DFT results

Compound  Space group  System  Functional  Volume [Å³/atom]
tetragonal Ga3Ta5  I4/mcm  (110) biaxial strain, ε = -0.8%  PET-MAD-S 1.6 (machine-learned potential)  16.4
PtCuAsO  P4/nmm  -  PET-OMAD-S (machine-learned potential)  16.7
orthorhombic FePd2Se2  Ibam  -  PBEsol  15.3
TiCuAg  P6/mmm  -  EAM (force field)  16.2